TaNbAsP (Imm2) was studied in LDA (VWN), where its electronic DOS in a window of about ±0.2 eV centered on the Fermi energy equals 0.172 states/eV per atom and its mean magnitude of the group velocity on the Fermi surface equals 3.214 10⁵ m/s. Within SCAN, WReS4 (P-6m2) is found to have an electronic DOS in a window of about ±0.2 eV centered on the Fermi energy of 0.415 states/eV per atom, a degree of spin polarisation around EF of 61.04 % and a largest on-site spin moment of 0.658 Bohr magnetons. Within MS2, orthorhombic TiPdSi2 (Pmn2_1) is found to have an electronic DOS in a window of about ±0.2 eV centered on the Fermi energy of 0.397 states/eV per atom. A sheet of TiSnSSe3 (+3% uniaxial strain along a shortest lattice vector, other dimensions held) was studied in WC+SOC, where its electronic DOS in a window of about ±0.2 eV centered on the Fermi energy equals 0.265 states/eV per atom. Within DFT-PBE, cubic MnLi (Pm-3m) (remark: not the ground state) is found to have an electronic DOS in a window of about ±0.2 eV centered on the Fermi energy of 1.000 states/eV per atom, a mean magnitude of the group velocity on the Fermi surface of 2.532 10⁵ m/s, a degree of spin polarisation around EF of -67.98 % and a largest on-site spin moment of 3.566 Bohr magnetons. Within DFT-PBEsol, LiCaSn (P63/mmc) (remark: doubtful) is found to have an electronic DOS in a window of about ±0.2 eV centered on the Fermi energy of 0.572 states/eV per atom. InAuO (Cmme) (at 1.5 GPa) was studied in PBE+D3(BJ) (remark: doubtful), where its electronic DOS in a window of about ±0.2 eV centered on the Fermi energy equals 0.070 states/eV per atom. Within WC, monoclinic CoPdSi2 (P2_1) (-4.5% biaxial strain in the (001) plane) is found to have an electronic DOS in a window of about ±0.2 eV centered on the Fermi energy of 0.395 states/eV per atom. Within DFT (LDA), tetragonal WRuN (P4/nmm) is found to have an electronic DOS in a window of about ±0.2 eV centered on the Fermi energy of 0.709 states/eV per atom. simple cubic Sb (at 2 GPa) was studied in DFT (LDA) (remark: doubtful), where its electronic DOS in a window of about ±0.2 eV centered on the Fermi energy equals 0.454 states/eV per atom. Y2PtZn (P4/mmm) (+1% biaxial strain in the (001) plane) was studied in DFT-PBE, where its electronic DOS in a window of about ±0.2 eV centered on the Fermi energy equals 0.599 states/eV per atom, its mean magnitude of the group velocity on the Fermi surface equals 4.771 10⁵ m/s, its E(ε) − E(0) equals 1.765 meV/atom and its average in-plane stress (tensile positive) equals 1.450 GPa. Within DFT (LDA), tetragonal MoGeSi (I4mm) (-1.2% biaxial strain in the (110) plane) (remark: doubtful) is found to have an electronic DOS in a window of about ±0.2 eV centered on the Fermi energy of 0.114 states/eV per atom. Within DFT-r2SCAN, CoPtNi2Si4 (Pm) (+2.4% biaxial strain in the (001) plane, other dimensions held) is found to have an electronic DOS in a window of about ±0.2 eV centered on the Fermi energy of 0.284 states/eV per atom, an E(ε) − E(0) of 18.96 meV/atom and an average in-plane stress (tensile positive) of 9.518 GPa. Within DFT-PBE, VNbO4 (Cmmm) is found to have an electronic DOS in a window of about ±0.2 eV centered on the Fermi energy of 0.557 states/eV per atom, a degree of spin polarisation around EF of 84.49 % and a largest on-site spin moment of 1.597 Bohr magnetons. trigonal HfTiPtSe6 (P3m1) (+1.5% biaxial strain in the (0001) plane) was studied in DFT (LDA), where its electronic DOS in a window of about ±0.2 eV centered on the Fermi energy equals 0.264 states/eV per atom. orthorhombic NiCu3 (Cmmm) (at 4.5 GPa) was studied in SCAN, where its electronic DOS in a window of about ±0.2 eV centered on the Fermi energy equals 0.475 states/eV per atom and its mean magnitude of the group velocity on the Fermi surface equals 5.846 10⁵ m/s.